Computed values

When the (102) surface plane of La2Pd4GaGe3 in P4mm is calculated with r2SCAN meta-GGA, the surface energy per unit area is 1.1 J m-2.

We ran the study of a defect (r2SCAN, against HSE06's band edges) on Ti-site Sb (Sb_{Ti}) in cation-ordered orthorhombic ZnTiN2 and found that its ΔHf of the defect at EF = E_VBM + Eg/2 in its most favorable growth limit is 1.13 eV.

When Ac(CN2)Cl in P21/m is calculated with r2SCAN+rVV10, the D_calc is 5.87 g cm⁻³, the ΔE vs. competing phases is -84 meV/atom and the cohesive energy (E_coh) is 6.06 eV/atom.

When Ca8NbMo15O32 in C2/m is calculated with r2SCAN+U, the D_calc is 5.13 g cm⁻³ and the ΔE vs. competing phases is 76 meV/atom.